First-principles data

La5Ga4Al (P4/mmm), (101) surface, 3.6 Å film by PBEsol → surface energy σ 1.17 J/m2
FeAlGe (P4/nmm), (001) slab, 10.9 Å film by AM05 (remark: doubtful: it includes the strain energy of another functional's geometry) → surface energy σ 1.55 J/m2
NiCu2Sn4 (C2/m), (001) surface, 10.3 Å film by PBEsol → surface energy σ 0.78 J/m2
TaPtZn2 (P4mm), (110) surface, 8.0 Å film by HSE06 (remark: doubtful: it includes the strain energy of another functional's geometry) → surface energy σ 1.80 J/m2
HgSe (Pmmn), (001) slab, 19.2 Å film by PET-OMAD-S (machine-learned potential) → surface energy σ 0.29 J/m2
SrCaGe (P4/nmm), (100) slab, 7.3 Å film by MACE-MPA-0 (machine-learned potential) → surface energy σ 0.56 J/m2
In2GaP2As (Cm), (010) slab, 8.2 Å film by r2SCAN → surface energy σ 0.66 J/m2
CaSc4Zn5 (P4/mmm), (110) surface, 9.5 Å film by PET-OMat-S (machine-learned potential) → surface energy σ 1.00 J/m2
Y2TeSe (P4mm), (110) slab, 14.5 Å film by WC (remark: doubtful: it includes the strain energy of another functional's geometry) → surface energy σ 0.47 J/m2
Rb5ClI4 (Immm), (010) slab, 10.8 Å film by PET-OMat-S (machine-learned potential) → surface energy σ 0.07 J/m2
Zn2SeTe (I-42d), (110) slab, 14.5 Å film by N12-SX (remark: doubtful: it includes the strain energy of another functional's geometry) → surface energy σ 0.29 J/m2
SrCaSn6 (R-3m), (0001) slab, 10.9 Å film by PBEsol → surface energy σ 0.46 J/m2